DFT results

Within r²SCAN+rVV10, digallium trisulfide (Ga2S3) (#44) is found to have a shear modulus of 26 GPa and a Young's modulus of 65 GPa.